DFT results

Task: estimate the GGA-PBE result for Se4TaV (Cmmm).
Answer: a-axis length 8.665 Å, lattice parameter b 8.858 Å, unit cell dimension c 3.572 Å, ρ_calc 6.636 g cm⁻³, average nearest-neighbor distance ⟨dNN⟩ 2.515 Å and smallest interatomic separation 2.477 Å

Q: What does GGA-PBE give for CuPt-ordered As2GaIn (R3m)?
A: The a-axis length is 4.222 Å and the unit cell dimension c is 20.76 Å.

Q: What does GGA-PBEsol give for Pb substituting for Al (next to 4 Ag and 8 Al) in AgAl3 (Cmmm) (1 in 24)?
A: The a-axis length is 5.719 Å, the lattice parameter b is 8.076 Å, the unit cell dimension c is 2.899 Å, the average distance from the dopant site to its 12 nearest neighbors is 2.988 Å and the volumetric strain based on volume per atom is 2.770 %.

Q: What does LDA give for a substitutional Mg dopant in Ag (site fraction 1/27)?
A: The a-axis length is 4.007 Å, the average distance from the dopant site to its 12 nearest neighbors is 2.831 Å and the volumetric strain based on volume per atom is 0.283 %.